DFT results

Compound; Space group; Case; Method; Surface energy per unit area [J/m2]
NbW3Mo2; Imma; (132) slab; DFT-r2SCAN; 3.21